Computed values

Formula, Case, Theory, Remark, Blue shift of the absorption edge [eV], Hole optical effective mass [mₑ], ωp (unscreened) [eV]
magnesium-doped P6₃mc GaN with 1.39% substitution on the gallium sublattice (6.1×10²⁰ dopant atoms/cm³), "periodically doped with neutral impurities, r2SCAN cell parameters from before doping, excluding SOC", LAK on r2SCAN geometries, the same calculation in HSE06 missed its lab check, 0.159, 1.61, 0.723
GaAs (F-43m) with Zn on 3.7% of the Ga sites (8.1×10²⁰ cm⁻³), "periodic array of neutral dopants, at the undoped r2SCAN lattice, no spin-orbit coupling", LAK on r2SCAN geometries, the same calculation in HSE06 missed its lab check, 0.404, 0.436, 1.60